| Formula | Case | Theory | Remark | Result |
|---|---|---|---|---|
| Pt(PF3)2* dissociation into Pt(PF3)* and PF3* on Pt(111) | - | harmonic transition-state theory on rev-vdW-DF2 | this method missed its lab check on barriers; the barrier may be far too high, as the top wasn't joined to the reactant; no saddle, as the path falls straight to the products | log10 of the forward rate constant in s⁻¹ at 200 °C 8.6; log10 of the forward rate constant in s⁻¹ at 300 °C 9.2; log10 of the forward rate constant in s⁻¹ at 400 °C 9.6; log10 of the reverse rate constant in s⁻¹ at 300 °C, per site at unit coverages 8.4 |
| the reaction Mo((CH3)3CN)2(N(CH3)2)2* → Mo((CH3)3CN)(N(CH3)2)2* + (CH3)3CN* on Mo(110) precovered with 4.6 CO per nm² | 1.75 nm² cell | harmonic transition-state theory on RPBE//rev-vdW-DF2 | may be too fast, as any rise to the separated fragments isn't counted | log10 of the forward rate constant in s⁻¹ at 200 °C 5.7; log10 of the forward rate constant in s⁻¹ at 300 °C 7.0; log10 of the forward rate constant in s⁻¹ at 400 °C 7.9 |
| CHCCHO* + O* → CHCCO* + OH* step on the (100) surface of Rh | - | harmonic transition-state theory on RPBE//rev-vdW-DF2 | - | log10 of the site-normalized forward rate constant in s⁻¹ at unit coverages, 200 °C 6.1; log10 of the site-normalized forward rate constant in s⁻¹ at unit coverages, 300 °C 7.4; log10 of the site-normalized forward rate constant in s⁻¹ at unit coverages, 400 °C 8.4; log10 of the reverse rate constant in s⁻¹ at 300 °C, per site at unit coverages 2.8 |
| splitting of surface-bound CH3OH into surface-bound CH3O and one hydrogen adatom on iridium (111) precovered with methylcyclopentadienyl at an areal density of 1.9 nm⁻² | 1.61 nm² cell | harmonic transition-state theory on r2SCAN+rVV10//rev-vdW-DF2 | the same calculation in rev-vdW-DF2 missed its lab check on clean surfaces' barriers | log10 of the forward rate constant in s⁻¹ at 200 °C 6.9; log10 of the forward rate constant in s⁻¹ at 300 °C 7.6; log10 of the forward rate constant in s⁻¹ at 400 °C 8.2; log10 of the reverse rate constant in s⁻¹ at 300 °C, per site at unit coverages 7.7 |
| reaction SiCl2I2* → SiClI2* + Cl* on Si-terminated ZrSi2(021) (axes c < a < b) | - | harmonic transition-state theory on r2SCAN+rVV10//rev-vdW-DF2 | the same calculation in rev-vdW-DF2 missed its lab check on barriers; the path may rise further; only an estimate, as no saddle converged | log10 of the forward rate constant in s⁻¹ at 200 °C 10.2; log10 of the forward rate constant in s⁻¹ at 300 °C 10.5; log10 of the forward rate constant in s⁻¹ at 400 °C 10.7; log10 of the reverse rate constant in s⁻¹ at 300 °C, per site at unit coverages -4.4; log10 of the reactive sticking coefficient at 300 °C -0.8 |
| elementary step SiFI2* + * → SiFI* + I* on Mo5Si3(110) with Si termination | - | harmonic transition-state theory on r2SCAN+rVV10//rev-vdW-DF2 | the same calculation in rev-vdW-DF2 missed its lab check on barriers; further bonds break past the saddle | log10 of the forward rate constant in s⁻¹ at 200 °C 11.4; log10 of the forward rate constant in s⁻¹ at 300 °C 11.6; log10 of the forward rate constant in s⁻¹ at 400 °C 11.7; log10 of the reverse rate constant in s⁻¹ at 300 °C, per site at unit coverages 1.8 |
| CH3CH(CH3)N* → CH3CH(CH2)N* + H* on Co/Si-terminated CoSi2(110) | - | harmonic transition-state theory on optB88-vdW//rev-vdW-DF2 | the same calculation in rev-vdW-DF2 missed its lab check on barriers | log10 of the forward rate constant in s⁻¹ at 200 °C 0.3; log10 of the forward rate constant in s⁻¹ at 300 °C 2.4; log10 of the forward rate constant in s⁻¹ at 400 °C 3.9; log10 of the reverse rate constant in s⁻¹ at 300 °C, per site at unit coverages 7.0 |
| reaction Ru(chd)(CO)3* → Ru(CO)3* + chd* on Al-terminated RuAl(100) precovered with 1.9 CH3CH(CH2)CH3 per nm² | 1.61 nm² cell, chd: 1,3-cyclohexadiene | harmonic transition-state theory on r2SCAN+rVV10//rev-vdW-DF2 | the same calculation in rev-vdW-DF2 missed its lab check on clean surfaces' barriers; a lower path may have been missed; DFT didn't follow the whole path; may be too fast, as any rise to the separated fragments isn't counted | log10 of the forward rate constant in s⁻¹ at 200 °C 6.0; log10 of the forward rate constant in s⁻¹ at 300 °C 7.3; log10 of the forward rate constant in s⁻¹ at 400 °C 8.2 |
| the reaction HfH(cyclo[CCHCHCHCH])Cl* → Hf(cyclo[CCHCHCHCH])Cl* + H* on Hf/N-terminated HfN(100) | - | harmonic transition-state theory on rev-vdW-DF2 | this method missed its lab check on barriers | log10 of the forward rate constant in s⁻¹ at 200 °C 1.8; log10 of the forward rate constant in s⁻¹ at 300 °C 3.8; log10 of the forward rate constant in s⁻¹ at 400 °C 5.2; log10 of the reverse rate constant in s⁻¹ at 300 °C, per site at unit coverages 9.6 |
| reaction Cu(P(CH3)3)(acac)* → Cu(P(CH3)3)* + acac* on Al-terminated θ-CuAl2(001) precovered with 15.9 Al per nm² | 1.83 nm² cell, acac: acetylacetonate | harmonic transition-state theory on r2SCAN+rVV10//rev-vdW-DF2 | the same calculation in rev-vdW-DF2 missed its lab check on clean surfaces' barriers; an adsorbed state may be short-lived; the saddle has no imaginary mode on a rigid slab; may be too fast, as any rise to the separated fragments isn't counted | log10 of the forward rate constant in s⁻¹ at 200 °C 11.7; log10 of the forward rate constant in s⁻¹ at 300 °C 12.2; log10 of the forward rate constant in s⁻¹ at 400 °C 12.5 |
| step MoCl4* + Si* → MoCl3* + SiCl* on Si-terminated Mo3Si(110) at a pre-existing Si coverage of 8.9 per nm² | 1.35 nm² cell | harmonic transition-state theory on r2SCAN+rVV10//rev-vdW-DF2 | the same calculation in rev-vdW-DF2 missed its lab check on clean surfaces' barriers; may be too fast, as any rise to the separated fragments isn't counted | log10 of the site-normalized forward rate constant in s⁻¹ at unit coverages, 200 °C 4.9; log10 of the site-normalized forward rate constant in s⁻¹ at unit coverages, 300 °C 6.3; log10 of the site-normalized forward rate constant in s⁻¹ at unit coverages, 400 °C 7.3 |
| reaction HCOOH* → HCO* + OH* on Ru(0001) precovered with 2.9 tmm per nm² | 1.02 nm² cell, tmm: trimethylenemethane | harmonic transition-state theory on optB88-vdW//rev-vdW-DF2 | the same calculation in rev-vdW-DF2 missed its lab check on clean surfaces' barriers | log10 of the forward rate constant in s⁻¹ at 200 °C 11.4; log10 of the forward rate constant in s⁻¹ at 300 °C 11.8; log10 of the forward rate constant in s⁻¹ at 400 °C 12.0 |